Calculated properties

According to PBEsol, monoclinic CoNiPd2Si2Sn2 [Pm, No. 6] (cell parameters taken from Pd2CoNiGe2Si2) has a density of states within about 0.2 eV of the Fermi level of 0.238 states/eV per atom.